scattering in proportion to the density of states in r2SCAN with spin-orbit coupling gives PtSiS (space group P213) (temperature: 300, doping: 20) a Seebeck coefficient with 10²⁰ electrons per cm³ at 300 K, with scattering in proportion to the density of states of -292 μV/K and a Seebeck coefficient with 10²⁰ holes per cm³ at 300 K, with scattering in proportion to the density of states of 105 μV/K.